Calculated properties

YbPd₂Pt in P4/mmm, biaxial ε∥ = +1.6%, (001) plane; DFT-HSE06 (remark: doubtful: the average over energy may be far from the value at the Fermi level itself, and can even change the other way); density of states within about 0.2 eV of the Fermi energy: 1.100 states/eV per atom